Computed values

YSc$_{2}$SnN [P4/mmm, #123] | r²SCAN | computed band gap with spin-orbit coupling: 0.00 eV
Y$_{3}$RhTe [P2$_{1}$/m, #11] | r2SCAN+rVV10 | computed band gap with spin-orbit coupling: 0.00 eV
La$_{6}$CBi$_{2}$N [Fm$\bar{3}$m, #225] | r2SCAN+rVV10 | computed band gap with spin-orbit coupling: 0.00 eV
NaPbTi$_{2}$O$_{6}$ [C2/c, #15] | r²SCAN | computed band gap with spin-orbit coupling: 0.00 eV
Cs$_{3}$Pa$_{4}$O$_{12}$ [Im$\bar{3}$m, #229] | r²SCAN | computed band gap with spin-orbit coupling: 0.00 eV
LiHgN [F-43m] | HSE | computed band gap with spin-orbit coupling: 0.13 eV
Ti$_{8}$In$_{2}$Sb [C2/m, #12] | r²SCAN | computed band gap with spin-orbit coupling: 0.00 eV
La$_{2}$Ir$_{3}$PtAs$_{4}$ [P$\bar{4}$m2, #115] | r²SCAN | computed band gap with spin-orbit coupling: 0.00 eV
Hf2NbGa2 [P4/mbm] | r²SCAN | computed band gap with spin-orbit coupling: 0.00 eV
LaIrI [P$\bar{3}$m1, #164] | HSE | computed band gap with spin-orbit coupling: 0.00 eV
Y$_{3}$PtZn$_{3}$Ge$_{2}$ [P$\bar{6}$2m, #189] | r²SCAN | computed band gap with spin-orbit coupling: 0.00 eV
SrLa$_{4}$Sb$_{5}$ [Immm, #71] | r2SCAN+rVV10 | computed band gap with spin-orbit coupling: 0.00 eV
CaSb [P$\bar{6}$2m, #189] | HSE | computed band gap with spin-orbit coupling: 0.00 eV
Ta$_{4}$MoFe [P4/mmm, #123] | r²SCAN | computed band gap with spin-orbit coupling: 0.00 eV
Ca$_{2}$RhPt$_{3}$As$_{4}$ [P$\bar{4}$m2, #115] | r²SCAN | computed band gap with spin-orbit coupling: 0.00 eV
Ni$_{3}$Te$_{2}$ [R32, #155] | r²SCAN | computed band gap with spin-orbit coupling: 0.00 eV